Computed values

Calculations on a (0001) slab of Mg5Cu4Ge in P321, #150 (slab: large) with r²SCAN yield a DFT-r2SCAN adsorption energy of atomic chlorine of -2.00 eV, an adsorption energy of OH calculated with the r²SCAN functional of -1.75 eV and an E_ads(Cl) − E_ads(OH) (r²SCAN) of -0.25 eV.
Calculations on Ti5PtB8 in Pmmm, #47 with r²SCAN yield a calculated density of 6.49 g cm⁻³, a formation energy with respect to competing phases of 27 meV atom⁻¹, a cohesive energy (E_coh) of 6.69 eV atom⁻¹ and a N(EF) of 0.23 per eV per atom.
Calculations on BiMo2O7F in P-1, #2 with r²SCAN+rVV10 yield a calculated density of 5.94 g cm⁻³, a formation energy with respect to competing phases of 31 meV atom⁻¹ and a cohesive energy (E_coh) of 5.27 eV atom⁻¹.
Calculations on HfCo3Be2 in P6/mmm, #191 with the learned potential PET-OMATPES, at its own relaxed structure and not DFT's yield a MLIP-relaxed volume of 11.05 Å^3/atom, a MLIP formation energy (MLIP-relaxed structures) of -0.265 eV atom⁻¹ and a ΔE_MLIP vs. competing phases (all phases MLIP-relaxed) of 58 meV atom⁻¹.